Formula & Symmetry & Case & Functional & Remark & Net spin moment of the cell [μB] & Largest spin moment on one atom [μB] \\
\hline
Cd2ZnCl6 & P-3m1 & Ga substituting for Cd, 25% Ga & LDA & doubtful & 0.472 & 0.153 \\
MgZnSe2 & P3m1, trigonal & neutral vacancy on the Zn sublattice, biaxial ε_∥ = -0.8% on (0001), 36 atoms/cell & PBEsol & doubtful: the moment doesn't fit the electron count, so bands are partly filled on this k-mesh & 0.746 & 0.098 \\